Calculated properties

r²SCAN+D3(BJ) run on SrAg2Si2 (I4/mmm) finished: calculated E_g = 0.00 eV
HSE06+D3(BJ) run on Zr2Pt3S5Se5 (P3m1) finished: calculated E_g = 0.19 eV
SOGGA11 run on ThBi (R-3m) finished: calculated E_g = 0.00 eV
HSE06 run on SnSi5N8 (I-4), in the unit cell of GeSi5N8 finished: calculated E_g = 5.13 eV
optB86b-vdW run on ZrCr2Ge2 (I4/mmm), under an applied pressure of 7.5 GPa finished: calculated E_g = 0.00 eV
HSE06 run on Ga2GeO5 (Pnnm), under an applied pressure of 5 GPa finished: calculated E_g = 4.60 eV
r²SCAN0 run on K3Mg2F7 (I4/mmm), (001) biaxial strain, ε = -1% finished: calculated E_g = 10.37 eV
HSEsol run on Mg2Co10As3P (C2) finished: calculated E_g = 0.00 eV
B3PW91 run on MgAl2SiO6 (P-3m1) finished: calculated E_g = 3.55 eV
r²SCAN+SOC run on TaNi (Pm-3m) finished: calculated E_g = 0.00 eV
PBEsol run on MgIr2O6 (P-421m) finished: calculated E_g = 0.00 eV
GLLB-SC run on SnZrO3 (Amm2), (010) biaxial strain, ε = +1% finished: calculated E_g = 3.71 eV
WC run on trirutile-type Li2TiF6, under an applied pressure of 9 GPa finished: calculated E_g = 4.62 eV
mBJ run on tetragonal SrZrO3 (I4/mcm) finished: calculated E_g = 4.64 eV
TM run on pyrite-type PbO2, under uniaxial strain of +4.5% in the [001] direction finished: calculated E_g = 0.00 eV [expt.: unstrained PbO2 (β, P42/mnm): optical gap 1.7 eV]
r²SCAN+rVV10 run on Mn5Ni (P-62m) finished: calculated E_g = 0.00 eV